Simulation summary

When the (10-10) surface of TiMoSi (P-62m) (11.9 Å film) is calculated with HSE, the work function φ is 4.29 eV.
When the (101) surface of LaPd4Sn2 (I4/mcm) (14.6 Å film) is calculated with HISS, the work function φ is 4.08 eV.
When Ni1 P2 Zr1 (100) (P4/nmm) (5.4 Å film) is calculated with GGA-PBEsol, the work function φ is 4.40 eV.
When Al2 Cr1 Mn1 (110) (P4mm) (8.2 Å film) is calculated with GGA-PBEsol, the work function φ is 4.62 eV.
When a (110) thin film of Al1 Cu1 Mn1 Pt1 (about 11 Å thick, with In for the outermost Al) is calculated with BEEF-vdW, the work function φ is 4.58 eV.
When the (100) surface of Hf4Fe (I4/m) (7.7 Å film) is calculated with r²SCAN, the work function φ is 3.47 eV.
We ran HISS on Fe2 Ru1 Zr3 (101) (P4/mmm) (6.0 Å film) (remark: doubtful) and found that its work function φ is 3.77 eV.
We ran vdW-DF-cx on C5 Ta4 W1 (100) (C2/m) (13.5 Å film) and found that its work function φ is 4.06 eV.
When Au2 Cu1 Sr1 (10-10) (R-3m) (10.2 Å film) is calculated with GGA-PBEsol, the work function φ is 3.66 eV.
When a (110) thin film of N1 S1 Zr4 (about 8 Å thick ({100} on the underlying tetragonal axes), with Se for the outermost S) is calculated with GGA-PBEsol, the work function φ is 3.13 eV.
We ran optB88-vdW on D03 Ta3W (110) (4.6 Å film) and found that its work function φ is 4.83 eV.
When Au2 Zn3 (10-10) (P-3m1) (11.1 Å film) is calculated with r2SCAN+D3(BJ), the work function φ is 4.50 eV.
We ran HSE on Cu1 Ga4 Y5 (101) (P4/mmm) (3.4 Å film) and found that its work function φ is 3.46 eV.
We ran GGA-PBEsol on Ni2 Sb2 Y1 (100) (P4/nmm) (8.7 Å film) and found that its work function φ is 4.22 eV.
When Al1 Ge1 Ni1 (110) (F-43m) (3.9 Å film) is calculated with r2SCAN+rVV10, the work function φ is 4.78 eV.
We ran GGA-PBEsol on the (10-10) surface of Ni3Cu5In4 (P-3m1) (7.4 Å film) and found that its work function φ is 4.45 eV.
When the (110) surface of HfAu2Zn (Fm-3m) (6.9 Å film) is calculated with HSE, the work function φ is 4.14 eV.
When a (001) film of Ti2NbGe6 (about 14 Å thick ({0001} on the underlying hexagonal axes), with Hf for the outermost Ti) is calculated with HISS, the work function φ is 3.74 eV.
When Cu1 Sc3 (010) (Pnma) (4.3 Å film) is calculated with r²SCAN, the work function φ is 3.05 eV.
When Au1 In1 Pd4 (010) (C2/m) (3.9 Å film) is calculated with r2SCAN+SOC, the work function φ is 4.86 eV.
We ran TASK on Ag1 Ru1 Sc1 Y1 (110) (P4mm) (11.7 Å film) and found that its work function φ is 3.21 eV.
When Mo2 Ta1 Ti2 (0001) (R-3m) (9.2 Å film) is calculated with HSE, the work function φ is 3.49 eV.
When a (110) thin film of Cu4 Ru1 Y5 (about 7 Å thick) is calculated with GGA-PBEsol, the work function φ is 3.41 eV.
When Mg4 Nb1 Rh5 (101) (P4/mmm) (12.2 Å film) is calculated with HSE12, the work function φ is 3.58 eV.
When Au2 Pd1 Zn6 (100) (C2/m) (12.5 Å film) is calculated with GGA-PBEsol, the work function φ is 4.35 eV.
We ran GGA-PBEsol on Pt1 Sr1 Zn1 (11-20) (P-6m2) (6.5 Å film) and found that its work function φ is 3.39 eV.
When Ni1 Pt1 Ti1 Zn1 (100) (I-4m2) (7.6 Å film) is calculated with DFT-LDA, the work function φ is 4.75 eV.
We ran GGA-PBEsol on the (110) surface of LaIr2Al3 (Cmcm) (12.3 Å film) and found that its work function φ is 3.34 eV.
When Al2 C2 Cr3 W1 (11-20) (P3m1) (5.7 Å film) is calculated with GGA-PBEsol, the work function φ is 4.19 eV.
When Al1 Co2 Ni1 (100) (I-4m2) (5.4 Å film) is calculated with HSE (remark: doubtful), the work function φ is 4.43 eV.
When Au8 Ga2 Mg1 (110) (C2/m) (7.7 Å film) is calculated with GGA-PBEsol, the work function φ is 5.00 eV.
We ran r²SCAN on As1 Ni2 Sn1 (001) (Pmmn) (6.5 Å film) and found that its work function φ is 3.91 eV.